Calculations on GaBAl4N6 (Cm) with GGA-PBEsol yield an electron effective mass of 0.38 m_e.